## MoSi2(10-11) surface reaction SiI2N(CH3)2* → SiIN(CH3)2* + I* (hexagonal crystal structure, Si-terminated slab)
rev-vdW-DF2 results
Si-I distance in the transition state (breaking bond): 3.07 Å
magnitude of the transition state's imaginary frequency (rigid slab): 48 cm-1
net Bader charge on the adsorbate in the transition state: -0.52 e
zero-point correction to the forward barrier: -0.01 eV

## breakup of surface-bound SiF3I into surface-bound SiF3 and I fragments on (021)-oriented, Si-terminated C49 TiSi2 (crystal axes chosen so that a < c < b)
rev-vdW-DF2 results
Si-I distance in the transition state (breaking bond): 2.50 Å
magnitude of the transition state's imaginary frequency (rigid slab): 87 cm-1
net Bader charge on the adsorbate in the transition state: -0.22 e
zero-point correction to the forward barrier: -0.02 eV